crystal & space group & system & functional & lattice constant c [angstrom] & D$_{calc}$ [g/cm³] & mean nearest-neighbour distance [angstrom] & shortest O nearest-neighbour distance [angstrom] & longest center-to-vertex distance in the O coordination polyhedron [angstrom] & average lateral strain [%] \\
\hline
magnesium zinc oxide (MgZnO$_2$) & No. 166 & -0.8% axial strain in the [1$\bar{1}$00] direction & PBEsol & 14.64 & 5.319 & 2.099 & 2.091 & 2.144 & 0.218 \\